Computed values

monoclinic Hf$_{2}$ZrVS$_{8}$ in P2/m, #10, N-on-S substitution (next to 2 Hf and 1 V), 1-in-16 replacement by r2SCAN meta-GGA (remark: doubtful: it includes the strain energy of another functional's geometry) -> substitution energy E$_{sub}$ 0.86 eV
Tl2GeF6 in Fm-3m, Cl substituting for F, 1 in 24 by DFT (PBEsol) -> substitution energy E$_{sub}$ 2.04 eV
Sc2BiO in P4/nmm, (100) surface, 10.5 Å film by HSEsol -> electronic density of states near the Fermi level (within about 0.2 eV) 0.392 states/eV per atom
hexagonal CsVI$_{3}$(10-10) slab in P6$_{3}$/mmc, #194, 6.9 Å thick layer by HSE06 hybrid DFT (remark: not the ground state) -> E$_{vac}$ − E$_{VBM}$ 5.06 eV
CrN in P63/mmc by PET-OMat-S (machine-learned potential) -> E$_{f}$ -0.60 eV atom⁻¹ [experiment: CrN (Fm-3m): formation enthalpy = -117.2 kJ/mol, or -0.6073 eV/atom (298 K)]
tetragonal Ta$_{4}$Co$_{5}$Sb$_{5}$ in I-4, #82, neutral vacant Co site (8-fold site), supercell size: 28 atoms by MS1 -> theoretical widest gap in the density of states around E$_{F}$ 0.793 eV, theoretical highest occupied to lowest unoccupied eigenvalue gap 0.000 eV
hexagonal Co$_{3}$Al(11-20) slab in P-6m2, #187, 7.7 Å thick layer by r2SCAN meta-GGA -> net magnetic moment μ 1.25 Bohr magnetons per atom
monoclinic AgZnInSe$_{3}$ in Cm, #8, Hg-on-In substitution, 1-in-6 replacement by HSE06 hybrid DFT -> substitution energy E$_{sub}$ 1.78 eV
tetragonal SrInAlTe$_{4}$(100) slab in P4/nbm, #125, 4.1 Å thick layer by PET-OMat-S (machine-learned potential) -> surface energy σ 0.16 J/m^2
chromium phosphide, (100)-oriented film, around 9 Å in thickness by DFT (PBEsol) -> cell parameter a 3.009 angstrom, b 10.51 angstrom, mean NN distance 2.286 angstrom, geometric thickness (center to center of the outermost atoms) 7.749 angstrom
rhombohedral Mg$_{2}$Ti$_{3}$AlS$_{8}$ in R-3m, #166, Au-on-Mg substitution, 1-in-4 replacement by MACE-MPA-0 (machine-learned potential) -> substitution energy E$_{sub}$ 1.96 eV
Fe$_{2}$Ge, (110)-oriented film, around 11 Å in thickness by r2SCAN meta-GGA -> work function 4.55 eV
SrCuAs, (11-20)-oriented film, roughly 8 angstroms thick, using the ordered phase's crystallographic axes by HSE06 hybrid DFT -> theoretical smallest direct gap 0.908 eV
trigonal AuInBi in P3m1, #156 by DFT (PBEsol) -> polycrystalline shear modulus in the Voigt-Reuss-Hill approximation 13.57 GPa, Hill-averaged Young's modulus 38.31 GPa, C11 90.88 GPa, C12 63.45 GPa, C13 65.20 GPa, C33 85.16 GPa
AuBi2Sb in R-3m, (11-20) surface, 10.7 Å film by optB86b-vdW -> work function 4.46 eV
α-arsenic triselenide by TM -> theoretical widest gap in the density of states around E$_{F}$ 1.479 eV, theoretical highest occupied to lowest unoccupied eigenvalue gap 1.479 eV [experiment: band gap = 2.1 eV (crystalline)]
monoclinic Mg$_{3}$Au$_{2}$InGe$_{3}$ in Cm, #8 by DFT (PBEsol) -> volume per atom 20.1 A^3/atom
tetragonal SrCaSi$_{4}$(100) slab in I-4m2, #119, 10.8 Å thick layer by HSE03+SOC -> work function 3.30 eV
rhombohedral Pb$_{3}$CdS$_{2}$Se$_{2}$(11-20) slab in R-3m, #166, 8.3 Å thick layer by SCAN+rVV10 -> electron affinity (EA) 3.43 eV
monoclinic PtAuAg$_{2}$ in C2/m, #12 by r2SCAN meta-GGA -> E$_{f}$ -0.05 eV atom⁻¹
monoclinic LaGa$_{3}$(010) slab in C2/m, #12, 10.6 Å thick layer by HSE06 hybrid DFT (remark: doubtful: it includes the strain energy of another functional's geometry) -> surface energy σ 1.01 J/m^2
monoclinic Sc$_{3}$Zn$_{4}$Al$_{2}$ in C2/m, #12 by r2SCAN meta-GGA -> E$_{f}$ -0.47 eV atom⁻¹
monoclinic NbW$_{2}$S$_{5}$Te in Cm, #8 by r2SCAN+D3(BJ) -> cell parameter a 12.74 angstrom, b 3.296 angstrom, length of lattice vector c 9.977 angstrom, cell angle beta (conventional cell) 122.0 °
LaTaO4 in I41/a by HSE06 hybrid DFT -> theoretical bandgap 6.29 eV